DFT results

compound	space group	functional	result
GaInSr2O5	Cmc21	r2SCAN	modulus of rigidity 60.7 GPa; Young's modulus E 154 GPa; Poisson's coefficient ν 0.27; calculated density 5.95 g cm⁻³; K 106 GPa; elastic anisotropy (universal index) 0.30
GdRbP2Se6	P21	r2SCAN+rVV10	shortest P–Se distance 2.13 angstrom; shortest Gd–Se distance 2.99 angstrom; shortest Rb–Se distance 3.36 angstrom